Calculated properties

Ni3P-type Ta3Ge, biaxially strained by +1.5% in the (001) plane by BEEF-vdW -> density of states within about 0.4 eV of the Fermi level 0.661 states/eV per atom